{"compound": "gaseous ZnMe(dmae)⁺", "system": "doublet, rearranged, cation of: (2-dimethylaminoethoxo)(methyl)zinc", "method": "ωB97X-D3(BJ)", "net Hirshfeld charge on the Zn atom [e]": 0.59, "Hirshfeld spin density on Zn": 0.00}
{"compound": "the gas-phase abstraction SiH4 + H → SiH3 + H2", "method": "CCSD(T)//ωB97X-D3(BJ)", "Δ_rH(298 K) [kJ mol⁻¹]": -51.2}
{"compound": "corundum-type Ga2O3", "system": "Mg substitutional on Ga (MgGa), charge -1, no free-carrier scattering, 1e20 defects/cm³, averaged over directions", "method": "HSE06 (partly with r2SCAN force constants) + T-matrix and Boltzmann transport", "remark": "the same calculation in r2SCAN missed its lab check on dopants that give free carriers; the defect's scattering is probably a little low", "phonon thermal conductivity at room temperature with defect-induced force-constant changes but no mass difference [W m⁻¹ K⁻¹]": 14.5}
{"compound": "the reaction RhCl(PF3)2* + AlCl3* → Rh(PF3)2* + AlCl4* on Al/Rh-terminated RhAl(110)", "method": "harmonic transition-state theory on rev-vdW-DF2", "remark": "this method missed its lab check on barriers; only an estimate, as no saddle converged; further bonds break past the saddle", "log10 of the forward rate constant in s⁻¹ at 200 °C, per site at unit coverages": 3.6, "log10 of the forward rate constant in s⁻¹ at 300 °C, per site at unit coverages": 5.1, "log10 of the forward rate constant in s⁻¹ at 400 °C, per site at unit coverages": 6.1, "300 °C reverse rate constant per site at unit coverages, log10(k/s⁻¹)": 1.6}
{"compound": "gaseous AsO", "system": "name: arsenic monoxide", "method": "ωB97M-V//ωB97X-D3(BJ)", "remark": "not checked against measurements", "vertical ionization energy [eV]": 8.42, "adiabatic ionisation energy [eV]": 8.33, "vertical electron affinity (VEA) [eV]": 1.16, "adiabatic electron affinity EA_ad [eV]": 1.28, "first VDE of the corresponding monoanion [eV]": 1.38}
{"compound": "sinoite (Si2ON2)", "system": "interstitial Ru atom (Ru(i))", "method": "r2SCAN with HSE06 band edges", "remark": "a lower state may be missing; less sure for a partly filled d or f shell; the host's gap may be too narrow", "(1+/0) thermodynamic transition level above the valence band edge [eV]": 3.44, "(1+/0) thermodynamic transition level below the conduction band edge [eV]": 3.18, "(0/1-) thermodynamic transition level above the valence band edge [eV]": 4.02, "(0/1-) thermodynamic transition level below the conduction band edge [eV]": 2.60, "(1-/2-) thermodynamic transition level above the valence band edge [eV]": 4.28, "(1-/2-) thermodynamic transition level below the conduction band edge [eV]": 2.34}
{"compound": "InAl7N8", "space_group": "Cm", "system": "Ni on Al's site, an ordered alloy, on the 2a site with 4 N neighbours at a mean 1.91 Å", "method": "DD-RSH-CAM", "remark": "this method missed its lab check on levels", "full width at half maximum of the emission band at room temperature for electron capture at charge 0 [eV]": 0.65}
{"compound": "initially bare anatase TiO2(101), after replacing 7.8 O per nm² by S", "system": "1.16 nm² cell", "method": "r2SCAN+rVV10", "mean Bader charge before modification of surface Ti bonded to 2 S of the added atoms [e]": 2.31, "mean QTAIM (Bader) atomic charge of surface Ti in the modified surface, 2 added S attached [e]": 2.09, "initial mean bond distance to back-bonded O neighbours, intact bonds, for surface Ti that takes up 2 added S [Å]": 1.963, "mean Ti–O back-bond length after modification, intact back bonds of surface Ti bonded to 2 added S [Å]": 1.933}
{"compound": "H⁻ production by DEA to gas-phase RuH2(PF3)2 with RuH(PF3)2 as the neutral fragment", "method": "B2GP-PLYP-D3(BJ)//ωB97X-D3(BJ)", "remark": "not checked against measurements", "reaction threshold energy from thermochemistry at 0 K [eV]": 2.37}
{"compound": "amorphous Si3N4 with 4.3 NH2 and 4.3 NH per nm²", "system": "surface N atom (bonded to H and 2 Si; donating an H bond to N; 1.7 Å below the adsorbate-free surface's top heavy atom) beside reacted CF3COOH (split into C2F3O2 (on Si) and H (on N)), coverage 0.86 per nm²", "method": "r2SCAN ΔSCF on r2SCAN+rVV10 geometries", "remark": "its lab check passed, but had no case like this; one small patch, and a learned potential made the glass; the surface is metastable, as it has a lower form; other products may be lower", "N 1s XPS binding energy referred to the vacuum level of the surface before adsorption and calibrated to a single measured peak [eV]": 401.60, "N 1s relative binding energy (substrate line set to zero) [eV]": 0.59, "N 1s initial-state shift vs. the substrate line [eV]": 0.14, "final-state (screening) contribution to the N 1s binding energy shift from the substrate line [eV]": 0.45}
{"compound": "MeNH2 adsorbed on TiN(111), with a full layer of NH in the places of the next N", "system": "coverage 1.08 per nm², intact", "method": "r2SCAN+rVV10", "remark": "an idealized termination", "shortest nonbonded H···H distance between adsorbate and surface [Å]": 1.98, "largest change in C-H bond length on adsorption [Å]": 0.011, "largest change in N-H bond length on adsorption [Å]": 0.004, "largest change in C-N bond length on adsorption [Å]": -0.001}
{"compound": "amorphous In-Ga oxide (In:Ga = 1:1)", "system": "O atom (bonded to 2 In and 1 Ga; 3.24 Å from the defect) at interstitial H (charge +1; as a hydroxyl; nearest metals In at 2.7 Å, In at 2.7 Å, In at 2.9 Å, Ga at 2.9 Å and In at 3.0 Å)", "method": "LAK on r2SCAN geometries", "remark": "such values missed their lab check; a learned potential made the glass", "oxygen-17 quadrupolar coupling C_Q [MHz]": 4.96}
{"compound": "O DB with three Hf back bonds near the amorphous HfO2/monolayer MoS2 interface", "system": "1.5 Å into the amorphous HfO2 from interface 2, Fermi level at the VBM of monolayer MoS2, against H2 molecules", "method": "HISS", "remark": "one site in one model; the defect moves or rebonds away from this site; not checked against measurements", "formation energy relative to the H-passivated site (q = +1) [eV]": 1.92}
{"compound": "low-density a-InGaZnO4 model with ρ = 5.53 g·cm⁻³", "system": "O atom (bonded to 1 In and 2 Zn; 1.88 Å from the defect) at interstitial H (charge -1; as a hydroxyl; nearest metals Zn at 2.3 Å, In at 2.5 Å, In at 2.6 Å, In at 3.0 Å and Ga at 3.5 Å)", "method": "LAK on r2SCAN geometries", "remark": "such values missed their lab check; a learned potential made the glass; metals trap two of the electrons, and in HSE06 such forms are almost never as stable as charge +1; includes a lasting rearrangement of the glass", "oxygen-17 quadrupolar coupling C_Q [MHz]": 3.23}
{"compound": "Ga in place of Al at the 180° domain wall on (21-30) in wurtzite AlN", "system": "an IDB* with a kink every 2½ cells, whose step moves those kinks, charge 0, one defect per 123 Å² of wall", "method": "r2SCAN on r2SCAN+rVV10 geometries", "remark": "not checked against measurements", "defect binding energy at the domain wall, where positive values favour binding [eV]": 0.002, "absolute difference in defect energy between the two domains [eV]": 0.000}
{"compound": "isolated system of one neutral arsenic atom and one neutral technetium atom", "system": "lowest electronic state found", "method": "scalar-relativistic r2SCAN", "E(HOMO) at a distance of 0.3 Å [eV]": -3.86, "E(HOMO) at a distance of 0.35 Å [eV]": -5.40, "E(HOMO) at a distance of 0.4 Å [eV]": -5.51, "E(HOMO) at a distance of 0.45 Å [eV]": -5.09, "E(HOMO) at a distance of 0.5 Å [eV]": -3.93, "E(HOMO) at a distance of 0.6 Å [eV]": -4.09}
{"compound": "(3-aminopropyl)triethoxysilane adsorbed on dried amorphous SiO2, with strained, exposed Si and 1.4 free OH per nm²", "system": "coverage 0.69 per nm², intact", "method": "RPBE-D3//r2SCAN+rVV10", "remark": "the same calculation in r2SCAN+rVV10 missed its lab check; one small patch, and a learned potential made the glass; the surface is metastable, as it has a lower form", "adsorption energy E_ads (negative = exothermic) [eV]": -2.44}
{"compound": "the reaction (Cp)* → CHCHCHCHCH* on W(110)", "method": "r2SCAN+rVV10//rev-vdW-DF2", "remark": "not checked against measurements", "ΔE of reaction with adsorbates at infinite separation [eV]": -0.90}
{"compound": "sigma-3 asymmetric tilt grain boundary (331)/(5 5 11) with tilt axis [1-10] in fcc Ir", "method": "r2SCAN + Landauer transport", "remark": "this method missed its lab check; may not be converged", "resistance-area product [fΩ m²]": 0.257, "mean electron reflection probability for incidence from the (331) grain [%]": 33.4, "mean electron reflection probability for incidence from the (5 5 11) grain [%]": 34.2, "Landauer conductance per unit cross-sectional area [×10¹⁵ S/m²]": 1.318}
{"compound": "AlF2* → AlF* + F* on Al/Co-terminated CoAl(110)", "method": "harmonic transition-state theory on RPBE//rev-vdW-DF2", "log10 k_f(200 °C) in s⁻¹": 5.6, "log10 k_f(300 °C) in s⁻¹": 6.8, "log10 k_f(400 °C) in s⁻¹": 7.7, "300 °C reverse rate constant per site at unit coverages, log10(k/s⁻¹)": 11.9}
{"compound": "CaAl4", "space_group": "I4/mmm", "system": "Al monovacancy (VAl), site of multiplicity 4 and symmetry 4mm", "method": "RPBE + dilute-defect thermodynamics with r2SCAN vibrations", "remark": "the same calculation in r2SCAN missed its lab check on diffusion in compounds", "log10 of the equilibrium defect concentration per lattice site at 400 °C in the stoichiometric crystal": -5.1, "lg c_d at thermal equilibrium, 400 °C, +0.2 at.% Al off stoichiometry, c_d per lattice site": -5.7, "lg c_d at thermal equilibrium, 400 °C, +0.2 at.% Ca off stoichiometry, c_d per lattice site": -2.5}
{"compound": "VAl3", "space_group": "I4/mmm", "system": "0.2 at.% excess V, D022 structure", "method": "RPBE + dilute-defect thermodynamics", "remark": "the same calculation in r2SCAN missed its lab check on diffusion in compounds; a lower path may exist; uses lower magnetic states in which it wasn't relaxed", "Q_2V,eff (∥ c, 300 °C), E_f,2V + E_m,2V [eV]": 5.79}
{"compound": "monoclinic HfO2", "space_group": "P21/c", "system": "C on O's site next to Ti on Hf's site, charge +4, at a 3-fold site of O, C1 symmetry, local vibrational mode: the 2nd highest of 3, mainly a stretch of O-C", "method": "r2SCAN meta-GGA", "remark": "its lab check passed, but had no case like this", "vibrational frequency in the harmonic approximation [cm⁻¹]": 1140, "vibrational frequency in the harmonic approximation with the defect's C labelled as ¹³C rather than ¹²C [cm⁻¹]": 1110, "ω_harm (¹⁶O→¹⁸O, one O at 1.34 Å from defect C) [cm⁻¹]": 1123}
{"compound": "the gas-phase dissociative electron attachment e⁻ + AsH2(NMe2) → AsH2⁻ + NMe2", "method": "r2SCAN-D4//ωB97X-D3(BJ)", "remark": "not checked against measurements", "reaction threshold energy from thermochemistry at 0 K [eV]": 0.86}
{"compound": "amorphous phase of Hf2Si2O5N2", "system": "reaction Hf-N + NH3 → Hf-NH2 + H-N of one molecule with one Hf-N bond, at one 2 Å bond picked as typical, with the attacked Hf bonded to 5 O and 1 N, and the leaving N to 2 Si and 1 Hf at angles of 100° and 139° to the bond", "method": "transition-state theory on r2SCAN+rVV10", "remark": "not checked against measurements; a learned potential made the glass; other bonds change too; the search is unsure in glasses with a metal; the attacked bond doesn't fully break; a higher saddle may lie on the way; no tunnelling or back reaction", "log10 of the rate in s⁻¹, normalized per bond, at the equilibrium gas loading for 1 bar and 400 °C": -8.6, "log10 of the rate in s⁻¹, normalized per bond, at the equilibrium gas loading for 1 bar and 900 °C": -3.1}
{"compound": "*CH2N → *HCN + *H over Mo(110)", "method": "optB88-vdW//rev-vdW-DF2", "remark": "not checked against measurements", "ΔE of reaction with adsorbates at infinite separation [eV]": -0.62}
{"compound": "unsupported (001) nanosheet comprising 6 cationic layers of orthorhombic Pca21-HfO2", "system": "polar axis c, 1×2 cell, with 2 × (OH⁻ added on the positive face and H⁺ added on the negative face), doped with 1 Nb for Hf and 1 N for O per 52 Å² cell, dopants in the outermost cation layer at the polarization's positive face", "method": "LDA on r2SCAN+rVV10 geometries", "remark": "not checked against measurements; includes a lasting rearrangement of the host", "solution energy (taking up monoclinic NbON and giving off monoclinic HfO2) [eV per Nb]": -0.510}
{"compound": "InAs", "system": "Gd substitutional on In (GdIn)", "method": "DD-RSH-CAM", "remark": "this method missed its lab check", "only stable charge state q [e]": 0.00}
{"compound": "CH3Br* → CH3* + Br* on the Si-terminated tetragonal WSi2(112) surface", "method": "r2SCAN+rVV10//rev-vdW-DF2", "remark": "not checked against measurements", "ΔE of reaction with adsorbates at infinite separation [eV]": -2.60}
{"compound": "orthorhombic Hf0.5Zr0.5O2(100)/amorphous SiO2 stack", "system": "O atom (bonded to 1 Zr at 1.89 Å and 1 Hf at 1.94 Å with an angle of 124°; 5.1 Å from the defect's centre; 0.1 Å into the orthorhombic Hf0.5Zr0.5O2 from the interface) at an O vacancy (charge 0; 0.7 Å into the amorphous SiO2 from the interface) in a stack", "method": "HSE06 ΔSCF", "remark": "atoms' shifts narrowly missed their lab check; one small model of the interface; the alloy is an ordered stand-in; atoms move off their sites; not converged with the cell's size", "O 1s BE shift vs. the same atom without the defect [eV]": -1.78}
{"compound": "GaN", "system": "Nb substitutional on Ga (NbGa), net spin 0 μB at charge +2 and 1 μB at charge +1", "method": "HSE06 + one-dimensional multiphonon theory", "remark": "from an extrapolated curve; other routes probably dominate; such values missed their lab check badly, and real capture can be far faster", "direct non-radiative multiphonon capture cross-section for electrons at room temperature, defect initially in charge state +2 [cm²]": 3.6e-17, "direct non-radiative multiphonon capture cross-section for electrons at 150 K, defect initially in charge state +2 [cm²]": 6.9e-17, "direct non-radiative multiphonon capture cross-section for electrons at 450 K, defect initially in charge state +2 [cm²]": 2.4e-17, "C_n (300 K, direct multiphonon capture, defect charge q = +2 before capture) [cm³/s]": 9.3e-10, "apparent activation energy for thermally activated electron capture, from σ_n(T) near 300 K, capture at charge +2 [eV]": -0.02}
{"compound": "breakdown of CHCHCCC already adsorbed on Ni/Si-terminated NiSi(111) into CHCHC* and C2*", "method": "r2SCAN+rVV10//rev-vdW-DF2", "remark": "the same calculation in rev-vdW-DF2 missed its lab check; the surface itself rearranges", "forward barrier E_a,fwd, referenced to the adsorbed reactant [eV]": 1.81}